Computed values

Within r2SCAN meta-GGA, monoclinic NdY2ZrCr6Mn2Al6C6 (Cm) is found to have a shear modulus of 99 GPa and a Young's modulus of 234 GPa.
orthorhombic AlGe4 (Pmma) was studied in r2SCAN meta-GGA, where its energy of formation equals 0.0 eV/atom.
Within SCAN, cubic CaZrF6 (Fm-3m) is found to have an energy of formation of -4.1 eV/atom.
Within HSE06+D3, monoclinic AgSbTe3 (C2) is found to have a calculated least direct gap of 0.23 eV and a density of 7.22 g/cm³.
Within r2SCAN meta-GGA, rhombohedral LaAu2InO4 (R3) is found to have a calculated least direct gap of 1.72 eV.
Within r2SCAN+rVV10, Ir2AsO5 (P2/m) is found to have a volume of 12 Å³/atom.
rhombohedral HfTa2W4 (R-3m) was studied in r2SCAN meta-GGA, where its density equals 16.94 g/cm³, its energy above competing phases equals 71 meV/atom, its cohesive energy equals 7.80 eV/atom and its states at Fermi level equals 0.41 per eV per atom.
full-Heusler ScAu2Al(331) surface was studied in r2SCAN meta-GGA, where its surface energy equals 1.2 J/m2.
rhombohedral Al2Nb8V5Te24 (R-3m) was studied in r2SCAN+rVV10 (remark: the magnetic order is undecided), where its net moment equals 0.0 μB/atom.
Within r2SCAN meta-GGA, tetragonal Mn2FeOs(111) surface (P4/mmm) is found to have a work function of 4.7 eV.
Within r2SCAN+rVV10, monoclinic Ge3Se7 (Cc) is found to have a density of 4.50 g/cm³, an energy above competing phases of 12 meV/atom and a cohesive energy of 3.37 eV/atom. As measured, Ge3Se7 (amorphous, glass) has a density of 4.277 g/cm³ (ultrasonic).
monoclinic Bi2SiS5 (P2_1/c) was studied in r2SCAN+rVV10, where its energy of formation equals -0.5 eV/atom.
Within r2SCAN+rVV10, rhombohedral NaIn4As3 (R-3m) is found to have an energy of formation of -0.3 eV/atom.
Within r2SCAN+rVV10, monoclinic NbCuAu3As3 (C2/m) is found to have a density of 11.63 g/cm³, an energy above competing phases of 83 meV/atom, a cohesive energy of 4.12 eV/atom and a states at Fermi level of 0.26 per eV per atom.
Within r2SCAN meta-GGA, hexagonal LaYb2N3 (P6_3/mmc) is found to have a volume of 15 Å³/atom.
Within HSE06 hybrid DFT, orthorhombic LaFeO3 (Pnma) is found to have a calculated band gap of 3.7 eV.
Within HSE06 hybrid DFT, monoclinic NiSc2O5 (C2/m) is found to have a volume of 11 Å³/atom.
Within r2SCAN meta-GGA, trigonal V2CS2 (P-3m1) is found to have a net moment of 0.0 μB/atom.
Within r2SCAN meta-GGA, orthorhombic YMnB2 (Pnma) is found to have a bulk modulus of 118 GPa.
Within r2SCAN meta-GGA, SiP2O7 (P21) is found to have an energy of formation of -2.5 eV/atom.
monoclinic Mo3As5 (C2/m) was studied in r2SCAN+rVV10, where its density equals 7.76 g/cm³, its energy above competing phases equals 86 meV/atom, its cohesive energy equals 4.39 eV/atom and its states at Fermi level equals 0.41 per eV per atom.
triclinic LiBa3RuNb4O15 (P-1) was studied in r2SCAN meta-GGA, where its volume equals 13 Å³/atom.
orthorhombic Ba2SrAl2N4 (Pna2_1) was studied in r2SCAN meta-GGA, where its volume equals 17 Å³/atom.
Within r2SCAN meta-GGA, NbSnSb (Fmmm) is found to have a net moment of 0.0 μB/atom.
Er(OH)Se (P21/m) was studied in r2SCAN+rVV10, where its density equals 6.17 g/cm³ and its energy above competing phases equals 57 meV/atom.
trigonal Sn4As2Se (P-3m1) was studied in r2SCAN+rVV10, where its volume equals 26 Å³/atom.
monoclinic MnSnVO6 (P2_1/c) was studied in r2SCAN+U+rVV10, where its energy of formation equals -2.1 eV/atom.
monoclinic W2O5 (C2/c) was studied in r2SCAN+U, where its largest atomic moment equals 0.36 μB, its magnetisation equals 0.00 T and its lead of parallel spins over the best other order equals -11 meV per magnetic atom.
Within r2SCAN meta-GGA, monoclinic Zn3GeO5 (P2_1) is found to have a density of 5.06 g/cm³, an energy above competing phases of 33 meV/atom and a cohesive energy of 4.19 eV/atom.
monoclinic NbCrP3 (P2_1/m) (without spin polarization) was studied in r2SCAN+rVV10, where its density equals 5.49 g/cm³, its cohesive energy equals 4.84 eV/atom and its states at Fermi level equals 0.414 per eV per atom.
Within r2SCAN+U, rhombohedral CuZn2MnInO5 (R3m) is found to have a largest atomic moment of 3.99 μB and a lead of parallel spins over the best other order of -114 meV per magnetic atom.
rhombohedral CaAs2O6 (R3) was studied in r2SCAN meta-GGA, where its bulk modulus equals 96 GPa.